Simulation summary

Li2Se2AsPS2 (Pm), 1 + 1 superlattice; DFT-PBEsol; mean distance from As to its nearest neighbour 2.199 Å; mean distance from P to its nearest neighbour 2.071 Å